WMoTe4 (space group P-6m2), +0.8% biaxial strain in the (0001) plane
functional: rev-vdW-DF2
lattice parameter along the a axis: 3.578 Å
lattice parameter c: 14.05 Å
ρ: 8.424 g/cm^3
avg. NN distance r_NN: 2.746 Å
shortest bond length from Mo to its first coordination sphere: 2.744 Å
longest center-to-vertex distance in the Mo coordination polyhedron: 2.744 Å

tin monoxide, nanosheet
functional: DFT-PBEsol
electron affinity: 2.45 eV

Sb4Se2STe3 (space group Cm)
functional: DFT-PBEsol
remark: doubtful: the average over energy may be far from the value at the Fermi level itself, and can even change the other way
electronic density of states near the Fermi level (within about 0.2 eV): 0.202 states/eV per atom

CuAu2Co (space group C2/m)
functional: DFT-PBEsol
shortest bond length from Cu to its first coordination sphere: 2.666 Å
longest center-to-vertex distance in the Cu coordination polyhedron: 2.823 Å

copper gallium oxide (space group Cmc21), +3% biaxial strain in the (010) plane
functional: rev-vdW-DF2
longest center-to-vertex distance in the O coordination polyhedron: 2.203 Å
lattice strain perpendicular to the (010) planes: -3.172 %

Pt5Pd4Fe2Mn (space group Pmm2), -1% uniaxial strain along [010]
functional: DFT-PBEsol
volume: 14.2 Å^3/atom

TiVO4 (space group I41md)
functional: DFT-PBEsol
electronic density of states near the Fermi level (within about 0.4 eV): 0.338 states/eV per atom
spin polarisation near the Fermi level: 79.49 %
largest local spin magnetic moment μ_spin: 0.944 Bohr magnetons

Li6PBi (space group P-6m2), +1.5% biaxial strain in the (0001) plane
functional: DFT-PBEsol
ΔE vs. the undeformed cell: 2.334 meV/atom
half-trace of the in-plane stress tensor (compression negative): 1.363 GPa

AlGa4InN6 (space group Cm), -1% biaxial strain in the (010) plane
functional: PET-OMat-S (machine-learned potential)
ΔE vs. the undeformed cell: 2.508 meV/atom
half-trace of the in-plane stress tensor (compression negative): -3.374 GPa

HfVAs2Cl2 (space group P2/m), at 0.5 GPa
functional: DFT-PBEsol
electronic density of states near the Fermi level (within about 0.2 eV): 0.458 states/eV per atom
spin polarisation near the Fermi level: 31.22 %
largest local spin magnetic moment μ_spin: 1.318 Bohr magnetons

BiAl2Br (space group Cm)
functional: MACE-MPA-0 (machine-learned potential)
remark: doubtful: it includes the strain energy of another functional's geometry
heat of formation: -0.14 eV atom⁻¹

ordered HgTe0.5S0.5 (space group R-3m), on the lattice of Pb2TeS
functional: WC
electronic density of states near the Fermi level (within about 0.2 eV): 0.633 states/eV per atom
mean carrier speed at the Fermi energy: 4.561 10⁵ m/s